Calculated properties

Within HSE06, a neutral Ar interstitial in Li3As (P63/mmc) (24-atom cell, As-rich) (remark: doubtful: it includes the strain energy of another functional's geometry) is found to have a formation energy of 2.6 eV.

A neutral Sb-site vacancy (V_Sb) (site 2 of 3) in Al1 As1 Ga3 Sb3 (P1, #1) (32 atoms per supercell, pure elements as reference) was studied in PBEsol, where its formation energy equals 2.7 eV.

Within MACE-MPA-0 (machine-learned potential), a neutral Mg-on-Ta antisite in Mg5Ta3N8 (R-3m) (32-atom cell, from the pure elements) is found to have a formation energy of 2.4 eV.

A neutral Al vacancy (site 1 of 3) in TiRh6Al5 (Cmmm) (36-atom cell, from the pure elements) was studied in PET-OMat-S (machine-learned potential), where its formation energy equals 1.9 eV.

A neutral Sc vacancy in Sc2SeS (P63/mmc) (32-atom cell, from the pure elements) was studied in SOGGA (remark: doubtful: it includes the strain energy of another functional's geometry), where its formation energy equals 2.0 eV.

A neutral Cs interstitial in Cs2CuAuI6 (I4/mmm) (30-atom cell, from the pure elements) was studied in AM05 (remark: doubtful: it includes the strain energy of another functional's geometry), where its formation energy equals -1.9 eV.

A neutral Ag antisite on the Au site (Ag_Au) in Ag1 Au1 S4 (P2/c, #13) (24 atoms per supercell, pure elements as reference) was studied in PBEsol, where its formation energy equals 0.4 eV.

A neutral Se-site vacancy (V_Se) (site 6 of 7) in Al1 Ga7 Se7 Te1 (P3m1, #156) (48 atoms per supercell, pure elements as reference) was studied in HSE06+D3(BJ) (remark: doubtful: it includes the strain energy of another functional's geometry), where its formation energy equals 3.6 eV.

Within PET-MAD-S 1.6 (machine-learned potential), a neutral O-site vacancy (V_O) in O1 Y4 (Pm3̄m, #221) (Y-rich limit, 35-atom supercell) is found to have a formation energy of 0.1 eV.

Within SevenNet-0 (machine-learned potential), a neutral Au-site vacancy (V_Au) (4-fold site) in Ag1 Au3 La2 Sn4 (P4̄m2, #115) (30 atoms per supercell, pure elements as reference) is found to have a formation energy of 0.9 eV.

A neutral Ga-on-In antisite (site 3 of 5) in In5Ga3N8 (Pm) (32-atom cell, from the pure elements) was studied in r2SCAN+D3(BJ)-ATM, where its formation energy equals -0.7 eV.

A neutral Te-site vacancy (V_Te) in Au1 Cs1 Se1 Te2 (C2/c, #15) (40 atoms per supercell, pure elements as reference) was studied in PET-MAD-S 1.6 (machine-learned potential), where its formation energy equals 0.5 eV.

Within SCAN+rVV10, a neutral Hf vacancy (14-fold site) in Hf6BGe2 (P31m) (27-atom cell, from the pure elements) (remark: doubtful: it includes the strain energy of another functional's geometry) is found to have a formation energy of 4.1 eV.

A neutral Ga-site vacancy (V_Ga) (site 4 of 4) in Ga5 Ti3 (Pmmm, #47) (Ga-rich limit, 32-atom supercell) was studied in N12 (remark: doubtful: it includes the strain energy of another functional's geometry), where its formation energy equals 2.4 eV.

Within PET-OMat-S (machine-learned potential), a neutral Ca vacancy (5-fold site) in Ca5P3H (P63/mcm) (36-atom cell, from the pure elements) is found to have a formation energy of 3.1 eV.

Within HSE06, a neutral Au-on-Al antisite in Hf3PdNiAuAl3 (P3) (27-atom cell, from the pure elements) (remark: doubtful: it includes the strain energy of another functional's geometry) is found to have a formation energy of 0.5 eV.

Within HSE06, a neutral Ni-site vacancy (V_Ni) (site 1 of 2) in Bi1 In1 Ni2 O6 (R3, #146) (40 atoms per supercell, pure elements as reference) (remark: doubtful: it includes the strain energy of another functional's geometry) is found to have a formation energy of 1.8 eV.

A neutral C-site vacancy (V_C) (next to 3 Hf and 3 Zr) in C2 Hf3 Sn2 Zr1 (P3m1, #156) (32 atoms per supercell, pure elements as reference) was studied in HSE06 (remark: doubtful: it includes the strain energy of another functional's geometry), where its formation energy equals 3.3 eV.

Within LDA, a neutral S vacancy in Cs2Ni3S4 (Fmmm) (36-atom cell, from the pure elements) (remark: doubtful: it includes the strain energy of another functional's geometry) is found to have a formation energy of 2.9 eV.

Within HSE06, a neutral Ta-on-Ir antisite in TaIrZn2 (I-4m2) (32-atom cell, from the pure elements) (remark: doubtful: it includes the strain energy of another functional's geometry) is found to have a formation energy of 3.8 eV.

Within r2SCAN+SOC, neutral interstitial La (Laᵢ) in La3 O2 Sn1 (I4/mmm, #139) (30 atoms per supercell, pure elements as reference) (remark: doubtful: it includes the strain energy of another functional's geometry) is found to have a formation energy of 3.4 eV.

Within r2SCAN, a neutral Si-site vacancy (V_Si) (site 3 of 3) in ordered Sn₀.₀₆₂₅Ge₀.₇₅Si₀.₁₈₇₅ (P3m1, #156) (64 atoms per supercell, pure elements as reference) (remark: doubtful) is found to have a formation energy of 2.3 eV.

Within SevenNet-l3i5 (machine-learned potential), a neutral Fe antisite on the Ir site (Fe_Ir) in Fe1 Ir2 Mg1 (P4/mmm, #123) (32 atoms per supercell, pure elements as reference) is found to have a formation energy of 0.1 eV.

Within r2SCAN+D3(BJ), a neutral Pt-site vacancy (V_Pt) in Pt4 Sb4 Zr3 (I4̄2m, #121) (33 atoms per supercell, pure elements as reference) is found to have a formation energy of 2.4 eV.

Within r2SCAN, a neutral As-site vacancy (V_As) in As2 Na2 Th1 (P3̄m1, #164) (45 atoms per supercell, pure elements as reference) is found to have a formation energy of 4.2 eV.

Within HSE06, a neutral W antisite on the Si site (W_Si) (next to 1 Nb, 5 Si, 3 Ta and 1 W) in Nb1 Si6 Ta1 W1 (Fmm2, #42) (27 atoms per supercell, pure elements as reference) (remark: doubtful: it includes the strain energy of another functional's geometry) is found to have a formation energy of 3.0 eV.

Neutral interstitial Ti (Tiᵢ) in As3 Ti4 (I4̄3d, #220) (As-rich limit, 28-atom supercell) was studied in PET-OMat-S (machine-learned potential), where its formation energy equals 4.8 eV.

Neutral interstitial H (Hᵢ) in Ca2 Ru1 Zn3 (R3̄m, #166) (24 atoms per supercell, pure elements as reference) was studied in r2SCAN, where its formation energy equals -0.3 eV.

Within AM05, a neutral Pt-site vacancy (V_Pt) (next to 4 Au and 8 Pt) in Au1 Ga1 Pt6 (P4/mmm, #123) (32 atoms per supercell, pure elements as reference) (remark: doubtful: it includes the strain energy of another functional's geometry) is found to have a formation energy of 1.8 eV.

A neutral Zr vacancy in Zr2PdNiCu2Ga2 (P-4m2) (32-atom cell, from the pure elements) was studied in optB88-vdW (remark: doubtful: it includes the strain energy of another functional's geometry), where its formation energy equals 0.6 eV.

Within r2SCAN, a neutral Se antisite on the S site (Se_S) (site 2 of 2) in Pb7 S3 Se4 (C2/m, #12) (42 atoms per supercell, pure elements as reference) is found to have a formation energy of 0.0 eV.

Within rVV10, a neutral S-site vacancy (V_S) (site 4 of 5) in Pt1 S10 Sn4 (P3̄m1, #164) (45 atoms per supercell, pure elements as reference) is found to have a formation energy of 1.4 eV.